Computed values

Within r2SCAN, diffusion of the pair of substitutional Si and a vacancy on Ta sites along the (10-13) twin boundary in WC-type TaN (remark: not checked against measurements; not relaxed in its magnetic state) is found to have a defect segregation energy with respect to bulk TaN (negative = bound) of -3.36 eV.